Si(111), with one H on each top Si atom, etch step H2O2(g) → H2O (near the surface, with no covalent bond to it) + O (on its neighbour Si and the site's own Si), with the surface's Si-Si (the named bond) parted (the first reaction of H2O2 near the Si-Si back bond of (*Si)3SiF), 1.15 nm² cell; rev-vdW-DF2//r²SCAN+rVV10 (remark: not checked against measurements); pre-reaction adsorption energy, negative for a bound state: -0.25 eV; ΔE from the separated reactants to the product: -4.57 eV
α-quartz SiO2(0001) with 9.7 F per nm², etch step (*O)2SiF2 + ClF3(g) → (*O)SiF3 + *OClF2 (ClF3 breaking the Si-O back bond), 1.44 nm² cell; r²SCAN+rVV10 (remark: not checked against measurements); pre-reaction adsorption energy, negative for a bound state: -0.32 eV